DFT results

the gas-phase ligand-exchange reaction MoO(CH₃)₂Cl₂ + Al(CH₃)₃ → MoO(CH₃)₃Cl + Al(CH₃)₂Cl was studied in ωB97X-D3(BJ), where its reacting Mo-Cl bond length in reactant 1 equals 2.27 Å, its Mayer bond order (MBO) of the reactive Mo–Cl bond in the first reactant equals 1.05, its Hirshfeld stockholder charge of the first reactant's molybdenum atom equals 0.80 e, its R_Al–C (reacting bond in reactant 2) equals 1.96 Å, its Mayer bond index for the Al-C bond that reacts in the second reactant equals 1.05 and its q(Al) (Hirshfeld, second reactant) equals 0.59 e.
Within ωB97X-D3(BJ), the transition structure for forming MoCl₃ and GeH₃Cl from MoCl₄ and GeH₃ by gas-phase abstraction (quartet path) is found to have a Mo-Cl distance (breaking bond) of 2.34 Å, a Mayer bond index of the breaking Mo···Cl bond of 0.81, a r(Ge–Cl) for the bond being formed of 2.54 Å and a forming-bond Ge-Cl Mayer BO of 0.37.
the pre-reaction adduct of MoOCl₃ and HN(CH₃)₂ on the gas-phase protolysis path yielding MoO(N(CH₃)₂)Cl₂ + HCl (multiplicity: doublet) was studied in ωB97X-D3(BJ), where its r(Mo–Cl) of the scissile bond equals 2.32 Å, its MBO of the Mo–Cl bond that breaks in the reaction equals 0.94, its r(H–N) of the scissile bond equals 1.02 Å, its MBO of the H–N bond that breaks in the reaction equals 0.94, its r(Mo–N) for the bond made in the reaction equals 2.24 Å and its bond order (Mayer) of the Mo–N bond formed on going from reactants to products equals 0.47.
Within ωB97X-D3(BJ), the gas-phase ligand exchange MoO2Cl2 + Ga(CH3)3 → MoO2(CH3)Cl + Ga(CH3)2Cl is found to have a reacting Mo-Cl bond length in reactant 1 of 2.24 Å, a Mayer bond order (MBO) of the reactive Mo–Cl bond in the first reactant of 1.00, a Hirshfeld stockholder charge of the first reactant's molybdenum atom of 0.89 e, a R_Ga–C (reacting bond in reactant 2) of 1.97 Å, a Mayer bond index for the Ga-C bond that reacts in the second reactant of 1.03 and a q(Ga) (Hirshfeld, second reactant) of 0.52 e.